Simulation summary

| compound | case | theory | remark | result |
|---|---|---|---|---|
| amorphous HfO2 with 6.7 OH/nm² | reaction O-H* + HfCl4 → O-HfCl3* + HCl at a full inhibitor layer of 1,2,4-triazole (bound by triazole + OH* → C2H2N3* + H2O; 4.2 per nm²), 1.19 nm² supercell | HSE06-D3(BJ)//r²SCAN+rVV10 | not checked against measurements; from a constrained structure, not a true saddle; one patch of a glass that a learned potential made | transition-state energy (relative to the separated reactants) 1.29 eV; activation barrier (from the adsorbed state) 2.81 eV; shift of the transition-state energy by the inhibitor (inhibited less uninhibited surface, each at its best site) 3.06 eV |
| amorphous SiO2 with 4.1 OH/nm² | reaction O-[C3H9Si]* + Ni(dmap)2 → O-Ni(dmap)* + [C3H9Si]dmap (Ni(dmap)2 = bis(1-dimethylamino-2-propoxo)nickel) at a full inhibitor layer of (dimethylamino)trimethylsilane (bound by SiMe3(NMe2) + H* → SiC3H9* + C2H7N; 2.8 per nm²), less one molecule per cell,, 1.45 nm² supercell | r²SCAN+rVV10 | not checked against measurements; one patch of a glass that a learned potential made; the slab has a lower form | transition-state energy (relative to the separated reactants) 1.85 eV; activation barrier (from the adsorbed state) 2.78 eV; reaction energy (from the separated reactants to the separated products) 1.50 eV |